LAK predicts that monoclinic ordered PbSnSe₀.₅S₀.₅Te [#6] (+0.5% isotropic strain within the (001) plane) has a theoretical smallest direct gap of 0.660 eV.
PBE gives monoclinic BiGaO₃ [#12] a theoretical smallest direct gap of 1.807 eV.
PBE predicts that HfSiN2 [P-6m2] has a density of 9.603 g/cm³, a mean distance to the nearest neighbour of 2.114 Å, a lattice constant a of 2.875 Å, a lattice constant c of 5.668 Å and a mean distance from the Si site to its 6 nearest neighbours of 2.037 Å.
PBEsol predicts that tetragonal Ba₃Mo₂O₇ [#139] has a density of 6.915 g/cm³, a mean distance to the nearest neighbour of 2.189 Å, a lattice constant a of 4.022 Å, a lattice constant c of 21.25 Å and a mean distance from the Mo site to its 6 nearest neighbours of 2.011 Å.